cubic boron nitride, Be-for-B substitution next to H at an interstitial site, charge -1, spin 1/2, about C3v symmetry, nucleus: B with 4 N at 1.54 to 1.59 Å and 1 H at 1.62 Å, 1.62 Å from the atom with the most spin, mean of 3 alike | PBEsol on HSE06 geometries (remark: this charge is never the stable one) | isotropic hyperfine parameter a for ¹¹B 4.49 MHz | ¹¹B anisotropic hyperfine constant b (A∥ = a + 2b) 2.48 MHz | boron-11 quadrupole coupling constant (QCC) -0.43 MHz | Voronoi spin population of the atom 0.009 electrons